Calculated properties

When N at a vacancy trap on the Mo sublattice of Mo$_3$Si in Pm-3n (N coordination: 1 Si + 3 Mo) is calculated with r2SCAN, the shortest N-Si interatomic distance is 1.79 Å, the shortest N-Mo interatomic distance is 2.10 Å and the N offset from the closest perfect-lattice Mo position (a vacancy) is 1.27 Å.